{"formula": "monoclinic Ge1 O8 Si2 Zr1", "sg": "Pm", "xc": "MACE-MPA-0 (machine-learned potential)", "formation energy [eV per atom]": -2.6}
{"formula": "trigonal Mg5 Te6 Zn1", "sg": "P31m", "xc": "PET-OMAD-S (machine-learned potential)", "shear modulus (Hill average) [GPa]": 12.38, "Young's modulus (Hill average) [GPa]": 33.35, "elastic constant C11 [GPa]": 53.50, "elastic constant C12 [GPa]": 30.20, "elastic constant C13 [GPa]": 24.65, "elastic constant C33 [GPa]": 61.12}
{"formula": "PbSnSSe", "sg": "R3m", "case": "+1.6% biaxial strain in the (0001) plane", "xc": "GGA-PBEsol", "strain normal to the (0001) plane [%]": -1.749}
{"formula": "trigonal Ge3 Pb1", "sg": "P3m1", "xc": "r2SCAN+SOC", "remark": "doubtful: it includes the strain energy of another functional's geometry", "formation energy [eV per atom]": 0.2}
{"formula": "monoclinic Co1 Fe2 Ni3 Pd2", "sg": "C2/m", "xc": "GGA-PBEsol", "shortest distance from Pd to its first shell of neighbours [Å]": 2.536, "longest distance from Pd to its first shell of neighbours [Å]": 2.570}
{"formula": "monoclinic Mn3 Ni1 Te4", "sg": "C2/m", "xc": "MACE-MPA-0 (machine-learned potential)", "remark": "without LO-TO splitting", "highest zone-center phonon frequency [cm⁻¹]": 152}
{"formula": "GeSb2STe3", "case": "sheet", "xc": "GGA-PBE", "mean in-plane Young's modulus of the sheet [N/m]": 79.94}
{"formula": "orthorhombic Fe1 Mn2 Ni4 Pt1", "sg": "Pmm2", "case": "-1.5% biaxial strain in the (010) plane", "xc": "MACE-MPA-0 (machine-learned potential)", "volume [Å³ per atom]": 12}
{"formula": "monoclinic Cs1 Fe2 Na7 O6", "sg": "C2/m", "xc": "r2SCAN meta-GGA", "net magnetic moment [μB per atom]": 0.5}
{"formula": "hexagonal As1 Co1 Cr1", "sg": "P-62m", "xc": "r2SCAN meta-GGA", "remark": "not the ground state; doubtful: it includes the strain energy of another functional's geometry", "formation energy [eV per atom]": -0.2}
{"formula": "rhombohedral Mn3 N1 Sn1", "sg": "R-3m", "case": "+2.4% biaxial strain in the (0001) plane, other dimensions held", "xc": "r2SCAN meta-GGA", "net magnetic moment [μB per atom]": 0.0, "expt.": "unstrained Mn3 N1 Sn1 (perovskite, Pm-3m): saturation moment per atom 0.396 μB (ferromagnetic, per Mn atom)"}
{"formula": "body-centered cubic Mo", "xc": "GGA-PBEsol", "density of states within about 0.2 eV of the Fermi level [states/eV per atom]": 0.618, "mean Fermi velocity [10⁵ m/s]": 7.958, "shear modulus (Hill average) [GPa]": 125.4, "Young's modulus (Hill average) [GPa]": 327.4, "elastic constant C11 [GPa]": 494.8, "elastic constant C12 [GPa]": 173.4, "expt.": "shear modulus 116 GPa (bcc), Young's modulus 324 GPa (wire), C11 441.6 GPa (single crystal), C12 176 GPa (bcc, single crystal, 298 K)"}
{"formula": "S1 Se1 Sn1 Zn1", "case": "nanosheet", "xc": "GGA-PBEsol", "remark": "doubtful", "ionization potential [eV]": 4.9}
{"formula": "Pd1 Te2", "case": "nanosheet", "xc": "WC", "remark": "doubtful", "hole mass (harmonic mean over directions) [m_e]": 1.117}
{"formula": "β-Si3N4", "xc": "GGA-PBEsol", "energy relative to the P31c structure [meV/atom]": -0.32}
{"formula": "trigonal Br6 Ca2 Pb1", "sg": "P-3m1", "xc": "SevenNet-0 (machine-learned potential)", "lowest optical phonon at the zone centre (negative if imaginary) [cm⁻¹]": 29.09}